r2SCAN+rVV10 run on LaI5 in P21/m, no. 11 finished: hole effective mass averaged in the layer plane = 0.58 mₑ
r2SCAN+rVV10 run on LiTlSe in P4/nmm, no. 129 finished: hole effective mass averaged in the layer plane = 0.81 mₑ
r2SCAN+rVV10 run on Tl2CaSe2 in R-3m, no. 166 finished: hole effective mass averaged in the layer plane = 0.47 mₑ